First-principles data

harmonic transition-state theory on r2SCAN+rVV10//rev-vdW-DF2 predicts that the reaction Al(CH3CH(CH2)CH3)3Br* + TiBr3* → Al(CH3CH(CH2)CH3)2Br* + Ti(CH3CH(CH2)CH3)Br3* on Al-terminated γ-TiAl(110) (remark: the same calculation in rev-vdW-DF2 missed its lab check on barriers; the slab's lower magnetic state isn't used) has a log10 of the reverse rate constant in s⁻¹ at 300 °C, per site at unit coverages of 0.5.
harmonic transition-state theory on RPBE//rev-vdW-DF2 predicts that surface decomposition of SiH2I2* to SiH2I* + I* on the Si termination of NbSi2(10-12) (remark: a bond is so stretched that an adsorbate may be little more than its pieces; it probably has a faster way to split) has a log10 of the reverse rate constant in s⁻¹ at 300 °C, per site at unit coverages of 5.1.
harmonic transition-state theory on RPBE//rev-vdW-DF2 predicts that MoO2I2(ads) → MoO2I(ads) + I(ads) on Mo(110) at an O precoverage of 10.7 nm⁻² (1.12 nm² cell) (remark: the layer rearranges into a higher form than its reference, and a lower one may exist; the layer has a lower arrangement that the search missed; the barrier may be far too high, as the path may not begin at the reactant's lowest pose; no saddle was found on the path) has a log10 of the reverse rate constant in s⁻¹ at 300 °C, per site at unit coverages of 5.1.
harmonic transition-state theory on r2SCAN+rVV10//rev-vdW-DF2 gives the reaction Mo(NH)Cl3* → MoCl3* + NH* on Mo/N-terminated β-Mo2N(001) (remark: the same calculation in rev-vdW-DF2 missed its lab check on barriers; a much lower path may exist) a log10 of the reverse rate constant in s⁻¹ at 300 °C, per site at unit coverages of 4.4.
harmonic transition-state theory on optB88-vdW//rev-vdW-DF2 gives SiH3OC(CH3)(CHC(CH3)(O))* → acac* + SiH3* on the Si-terminated (011) surface of MnP-type RhSi (b < a < c) (acac: acetylacetonate) (remark: the same calculation in rev-vdW-DF2 missed its lab check on barriers; DFT didn't follow the whole path) a log10 of the reverse rate constant in s⁻¹ at 300 °C, per site at unit coverages of 2.7 and a base-10 logarithm of the reactive sticking coefficient at 300 °C of 0.0.
harmonic transition-state theory on optB88-vdW//rev-vdW-DF2 predicts that the HCOOH + F → HCOO + HF reaction with all species adsorbed on Rh(111) (remark: the same calculation in rev-vdW-DF2 missed its lab check on barriers; a lower minimum than the products' lies just after the saddle) has a log10 of the reverse rate constant in s⁻¹ at 300 °C, per site at unit coverages of 8.1.
harmonic transition-state theory on optB88-vdW//rev-vdW-DF2 predicts that surface decomposition of WOI* to WI* + O* on the Si termination of tetragonal-phase WSi2(112) (remark: the same calculation in rev-vdW-DF2 missed its lab check on barriers; the surface itself rearranges; the saddle has no imaginary mode on a rigid slab; the barrier may be too low, as DFT didn't follow the whole path) has a log10 of the reverse rate constant in s⁻¹ at 300 °C, per site at unit coverages of 3.3.
harmonic transition-state theory on rev-vdW-DF2 predicts that the decomposition SiCl2I2* → SiClI2* + Cl* over Ni-terminated δ-Ni2Si(100), indexed with b < a < c (remark: this method missed its lab check on barriers; a bond is so stretched that an adsorbate may be little more than its pieces; the saddle is mainly another motion than the bond's breaking) has a log10 of the reverse rate constant in s⁻¹ at 300 °C, per site at unit coverages of -3.7.
harmonic transition-state theory on optB88-vdW//rev-vdW-DF2 gives the surface reaction Si3H8(ads) + Br(ads) → SiH3SiH2SiH2(ads) + HBr(ads) on Si-terminated C49 TiSi2(021) (a < c < b setting) (remark: the same calculation in rev-vdW-DF2 missed its lab check on barriers) a log10 of the reverse rate constant in s⁻¹ at 300 °C, per site at unit coverages of 10.9.
harmonic transition-state theory on optB88-vdW//rev-vdW-DF2 predicts that the reaction Ni(CH2CHCH2)(Cp)* → Ni(cyclo[CCHCHCHCH])(CH2CHCH2)* + H* on Al/Ni-terminated NiAl(110) precovered with 3.2 I per nm² (0.94 nm² cell) (remark: the same calculation in rev-vdW-DF2 missed its lab check on clean surfaces' barriers; the layer rearranges into a higher form than its reference, and a lower one may exist) has a log10 of the reverse rate constant in s⁻¹ at 300 °C, per site at unit coverages of 2.4.
harmonic transition-state theory on optB88-vdW//rev-vdW-DF2 gives the reaction Co(acac)3* + H* → Co(acac)2* + Hacac* on Al/Co-terminated CoAl(110) (Hacac: acetylacetone (enol), acac: acetylacetonate) (remark: the same calculation in rev-vdW-DF2 missed its lab check on barriers; DFT didn't follow the whole path) a log10 of the reverse rate constant in s⁻¹ at 300 °C, per site at unit coverages of -0.8.
harmonic transition-state theory on optB88-vdW//rev-vdW-DF2 gives the reaction Al(C2H5)3* → Al(C2H5)2* + C2H5* on Al-terminated Al3Ti(110) (remark: the same calculation in rev-vdW-DF2 missed its lab check on barriers; it probably has a faster way to split; no saddle, as the path falls straight to the products; a reactant or product has no intact minimum; further bonds break past the saddle) a log10 of the reverse rate constant in s⁻¹ at 300 °C, per site at unit coverages of 9.6.
harmonic transition-state theory on RPBE//rev-vdW-DF2 predicts that surface decomposition of SiCl3F* to SiCl3* + F* on the Si termination of NiSi2(111) (remark: only an estimate, as no saddle converged) has a log10 of the reverse rate constant in s⁻¹ at 300 °C, per site at unit coverages of -1.9 and a base-10 logarithm of the reactive sticking coefficient at 300 °C of -14.9.
harmonic transition-state theory on rev-vdW-DF2 gives CH3NC(CH3)NC(ads) → CH3CNCH3(ads) + CN(ads) on mixed-terminated (Al/Rh) RhAl(110) (remark: this method missed its lab check on barriers; a lower minimum than the products' lies just after the saddle) a log10 of the reverse rate constant in s⁻¹ at 300 °C, per site at unit coverages of 3.8.
harmonic transition-state theory on RPBE//rev-vdW-DF2 predicts that the elementary step C2H6* → 2CH3* on the Ir(211) surface has a log10 of the reverse rate constant in s⁻¹ at 300 °C, per site at unit coverages of -7.0 and a base-10 logarithm of the reactive sticking coefficient at 300 °C of -17.8.
harmonic transition-state theory on RPBE//rev-vdW-DF2 gives the reaction CuCl* + Al* → AlCl* + Cu* on Cu(111) (remark: the saddle is only one stage's, and another may be higher; DFT didn't follow the whole path) a log10 of the reverse rate constant in s⁻¹ at 300 °C, per site at unit coverages of 2.6.
harmonic transition-state theory on RPBE//rev-vdW-DF2 gives surface decomposition of SiBr3N(CH3)2* to SiBr2N(CH3)2* + Br* on the Si termination of tetragonal-phase MoSi2(112) a log10 of the reverse rate constant in s⁻¹ at 300 °C, per site at unit coverages of -5.4 and a base-10 logarithm of the reactive sticking coefficient at 300 °C of -16.0.
harmonic transition-state theory on RPBE//rev-vdW-DF2 gives cyclo[CH(CH2CH3)CH2CH2CH2CH2CH2]_ads → cyclo[C(CH2CH3)CH2CH2CH2CH2CH2]_ads + H_ads at the ruthenium (0001) surface a log10 of the reverse rate constant in s⁻¹ at 300 °C, per site at unit coverages of 7.9 and a base-10 logarithm of the reactive sticking coefficient at 300 °C of -18.7.
harmonic transition-state theory on RPBE//rev-vdW-DF2 gives the reaction SiH3* → SiH2* + H* on Ni/Si-terminated NiSi(010) (axes b < a < c) a log10 of the reverse rate constant in s⁻¹ at 300 °C, per site at unit coverages of 3.4.
harmonic transition-state theory on rev-vdW-DF2 gives the reaction NH3* + O* → NH2* + OH* on Si-terminated IrSi(011) (axes b < a < c) (remark: this method missed its lab check on barriers; the saddle is mainly another motion than the bond's breaking) a log10 of the reverse rate constant in s⁻¹ at 300 °C, per site at unit coverages of 2.6.
harmonic transition-state theory on optB88-vdW//rev-vdW-DF2 gives surface decomposition of SiClI* to SiCl* + I* on the Si termination of TaSi2(10-12) (remark: the same calculation in rev-vdW-DF2 missed its lab check on barriers; the surface itself rearranges) a log10 of the reverse rate constant in s⁻¹ at 300 °C, per site at unit coverages of 4.9.
harmonic transition-state theory on r2SCAN+rVV10//rev-vdW-DF2 gives the decomposition of chemisorbed or physisorbed Al(CH3)3F to surface-bound Al(CH3)3 and F on Al/Ir-terminated IrAl(110) (remark: the same calculation in rev-vdW-DF2 missed its lab check on barriers; a bond is so stretched that an adsorbate may be little more than its pieces) a log10 of the reverse rate constant in s⁻¹ at 300 °C, per site at unit coverages of 4.4.
harmonic transition-state theory on rev-vdW-DF2 gives the reaction AlCpI2* → AlI2* + (Cp)* on Al-terminated θ-CuAl2(001) (remark: this method missed its lab check on barriers) a log10 of the reverse rate constant in s⁻¹ at 300 °C, per site at unit coverages of 6.8 and a base-10 logarithm of the reactive sticking coefficient at 300 °C of 0.0.
harmonic transition-state theory on RPBE//rev-vdW-DF2 gives the dissociation of adsorbed C2H6 into adsorbed C2H5 and adsorbed H on the Ru/Si-terminated (110) surface of CsCl-type RuSi a log10 of the reverse rate constant in s⁻¹ at 300 °C, per site at unit coverages of 7.9 and a base-10 logarithm of the reactive sticking coefficient at 300 °C of -14.7.